With AM05, we obtain for Pt substituting for Rh (next to 1 As, 2 Rh and 5 Sn) in Rh4Sn3As (Pm) (1 in 16) (remark: doubtful: it includes the strain energy of another functional's geometry) a substitution energy E_sub of -0.19 eV. With PET-OMat-S (machine-learned potential), we obtain for a neutral Mo vacancy (site 1 of 3) in Mo4NiCuAl10 (Pmmm) (32-atom cell, from the pure elements) a defect formation energy of 1.64 eV. With r2SCAN+D3(BJ)-ATM, we obtain for a neutral P vacancy defect (Vac_P) (site 1 of 4) in In₆NP₄As (P3m1) (36-atom host supercell) (remark: doubtful) a net spin magnetic moment per cell of 0.269 μB and a largest local spin magnetic moment μ_spin of 0.029 μB. Calculations on the SrNi₂ZnF₈ (0 1 0) surface (Cmmm) (10.5 Å thin film) with r2SCAN meta-GGA yield a CBM depth below vacuum of 3.89 eV. With r2SCAN+rVV10, we obtain for P replacing O (P_O) in LN-type zinc metatitanate (substituted fraction x = 1/24) a net spin magnetic moment per cell of 1 μB and a largest local spin magnetic moment μ_spin of 0.379 μB. With HSE06 hybrid DFT, we obtain for Sc replacing Ca (Sc_Ca) in SrCa₂Mg₉ (R3̄m) (substituted fraction x = 1/8) a DOS within ~0.4 eV of E_F of 0.515 states/eV per atom. Calculations on ordered Si₀.₅Ge₀.₅O₂ (C222₁) with r2SCAN meta-GGA yield a hole effective mass (harmonic mean over directions) of 2.592 mₑ and an alloy formation enthalpy from the P212121 parent compounds SiO₂ and GeO₂ of 13.28 meV per atom. Calculations on ordered Ba₁.₅Sr₀.₅Si₃ (Amm2) with PET-OMat-S (machine-learned potential) yield a volume of 27.1 Å^3/atom. Calculations on Ni replacing Pd (Ni_Pd) in PdAu₂Sn₃ (R3̄c) (substituted fraction x = 1/4) with SOGGA yield a DOS within ~0.4 eV of E_F of 0.379 states/eV per atom. Calculations on the CaNiSi₂ (112̄0) surface (P6₃/mmc) (5.8 Å thin film) with r2SCAN meta-GGA (remark: doubtful) yield a DOS within ~0.2 eV of E_F of 0.577 states/eV per atom. Calculations on the ScPdAuZn (1 1 0) surface (F4̄3m) (9.0 Å thin film) with HSE06 hybrid DFT yield a calculated VBM–CBM gap of 0.00 eV. With HISS, we obtain for the ordered PdGe₀.₅Si₀.₅ (1 1 0) surface (P4mm) (19.3 Å thin film) (remark: doubtful: it includes the strain energy of another functional's geometry) a surface energy of 0.73 J m⁻². With r2SCAN+rVV10, we obtain for Br replacing S (Br_S) in titanium monosulfide (TiS) (P6̄m2) (substituted fraction x = 1/18) a DOS within ~0.4 eV of E_F of 0.308 states/eV per atom. Calculations on Mg₅HfAu₆ (C2/m) with DFT (PBEsol) yield a frequency of the lowest Γ-point optical mode (negative values denote imaginary frequencies) of 22.62 cm⁻¹. With r2SCAN meta-GGA, we obtain for a neutral F interstitial in Na2RhF6 (P-31m) (27-atom cell, from the pure elements) (remark: doubtful) a defect formation energy of 0.49 eV. With DFT (PBEsol), we obtain for Zr₄PtCu (P2/m) a volume of 19.1 Å^3/atom.